First-principles data

According to LAK on r2SCAN geometries, an In atom (bonded to 5 O at 2.02 to 2.27 Å) in amorphous In-Ga oxide (In:Ga = 1:1) (defect-free, quenched sample 6) (remark: such values missed their lab check, which had only other elements; a learned potential made the glass) has a C_Q (e²qQ/h) of ¹¹⁵In of 269 MHz. According to LAK on r2SCAN geometries, an In atom (bonded to 5 O; 2.89 Å from the defect) at interstitial H (charge -1; as a hydroxyl; nearest metals Ga at 2.4 Å, Ga at 2.5 Å, Ga at 2.8 Å, In at 2.9 Å and In at 3.2 Å) in amorphous In-Ga mixed oxide with a molar In-to-Ga ratio of 1:2 (remark: such values missed their lab check, which had only other elements; a learned potential made the glass; metals trap two of the electrons, and in HSE06 such forms are almost never as stable as charge +1; includes a lasting rearrangement of the glass) has a C_Q (e²qQ/h) of ¹¹⁵In of 150 MHz.